formula & symmetry & case & method & remark & result & experimental value \\
\hline
LaAuSe & Pnma & - & r2SCAN+rVV10 & - & bulk modulus 74 GPa & - \\
Y$_{3}$MgSn$_{2}$ & Pmn2$_{1}$ & - & DFT (r2SCAN) & - & density 5.30 g/cm³; energy above competing phases 75 meV/atom; cohesive energy 4.10 eV/atom; states at Fermi level 0.39 per eV per atom & - \\
BaCo$_{2}$GeO$_{6}$ & C2/m & - & r2SCAN+U & - & volume 13 Å³/atom & - \\
MgCoAl & Imma & - & DFT (PBEsol) & the magnetic order is undecided & net moment 0.0 μB/atom & - \\
KTaO$_{2}$ & P6$_{3}$/mmc & - & hybrid DFT (HSE06) & - & calculated least direct gap 2.04 eV; calculated band gap with spin-orbit coupling 2.03 eV & - \\
Cu$_{5}$FeSc$_{2}$Ga$_{3}$AlO$_{13}$ & P3m1 & - & r2SCAN+U & - & largest atomic moment 3.61 μB; magnetisation 0.00 T; lead of parallel spins over the best other order -399 meV per magnetic atom & - \\
indium antimonide (InSb) & P4$_{2}$/mnm & - & r2SCAN+rVV10 & - & density 5.36 g/cm³; energy above competing phases 79 meV/atom; cohesive energy 2.84 eV/atom & InSb (F-43m): density 5.77 g/cm³ (300 K), cohesive energy 128.5 kcal/mol, or 2.786 eV per atom \\
SrYAlTiO$_{6}$ & Pc & - & DFT (r2SCAN) & - & net moment 0.0 μB/atom & - \\
BAsO3Se & C2/m & - & r2SCAN+rVV10 & - & volume 16 Å³/atom & - \\
GaNbO$_{3}$ & Pc & - & DFT (r2SCAN) & - & energy of formation -2.4 eV/atom & - \\
VCrAl & P3m1 & double counting: fixed, bands: r2scan, kelvin: 600 & r2SCAN+DMFT at 600 K with a fixed double counting, paramagnetic & - & paramagnet's gap by DMFT 0.0 eV; lasting local moment by DMFT 2.01 μB; instantaneous local moment by DMFT 2.75 μB & - \\
Ca3LaMnBi5 & P4mm & - & DFT (r2SCAN) & - & energy of formation -0.7 eV/atom & - \\